Ti2AsH (space group Cmcm) by r2SCAN meta-GGA => ρ 5.57 g cm⁻³, decomposition energy (negative if stable) 3 meV atom⁻¹, DOS at the Fermi level 0.31 per eV per atom
CuZn2AlS4 (space group I-42m, tetragonal) by r2SCAN meta-GGA => formation energy per atom -0.98 eV per atom
CaNi3O7 (space group R-3) by r2SCANh => formation energy per atom -1.34 eV per atom
Li12Al13O26 (space group R-3, rhombohedral), (02-21)-oriented surface by r2SCAN meta-GGA => work function Φ 6.62 eV